Simulation summary

1. wurtzite-type GaN with erbium substituted on 50% of the cation sites, σ = 0, monodomain, single SQS configuration, Ga₂₄Er₂₄N₄₈: r2SCAN+rVV10 (remark: not checked against measurements) elastic modulus C11 197 GPa, elastic modulus C12 125 GPa, elastic modulus C13 118 GPa, elastic modulus C33 168 GPa, elastic modulus C44 67 GPa
2. Nb-doped polar orthorhombic (Pca2_1) Hf₀.₅Zr₀.₅O₂ with Nb on 12.5% of the cation sites and compensating vacancies on 3.12% of the cation sites, 0 GPa, Zr₁₄Hf₁₃Nb₄O₆₄ quasirandom supercell, single configuration, single domain, 1-axis on the long axis, 3-axis on the polarization vector as defined from cubic fluorite: r2SCAN+rVV10 (remark: not checked against measurements) elastic modulus C11 335 GPa, elastic modulus C22 349 GPa, elastic modulus C33 346 GPa, elastic modulus C23 107 GPa, elastic modulus C13 88 GPa, elastic modulus C12 121 GPa